DFT results

Bi2WO4(TeO3)2 (C2/c)
functional: r²SCAN and r²SCAN+rVV10
highest LO frequency of the IR-active modes: 899 cm⁻¹

BaCuPS4 (I-4)
functional: r²SCAN and r²SCAN+rVV10
highest LO frequency of the IR-active modes: 541 cm⁻¹

Ba2Cu2CrF12 (P-1)
functional: PBEsol+U
highest LO frequency of the IR-active modes: 668 cm⁻¹

Sr3Fe3N5 (P-1)
functional: r²SCAN and HSE06
highest LO frequency of the IR-active modes: 710 cm⁻¹